First-principles data

- regular Hf atom (as a self-trapping site) near the interface of HfO2/SiO2 on Si(110), 1.8 Å inside the amorphous HfO2 layer from interface 3 (second SiO2/HfO2 boundary), 5 O neighbours bonded: HISS (remark: one site in one model; shallow levels aren't counted) equilibrium charge state for any Fermi level position in the Si gap 0.00 e